Calculated properties

NbN (space group No. 187), Rh solute, rich limits from the elemental reference phases or the onset of spontaneous vacancy formation, neglecting secondary compound phases; r2SCAN meta-GGA (remark: not checked against measurements); Nb-rich equilibrium activation enthalpy of interstitial diffusion, with its most stable site as the zero of energy: 8.34 eV; N-rich equilibrium activation enthalpy of interstitial diffusion, with its most stable site as the zero of energy: 11.00 eV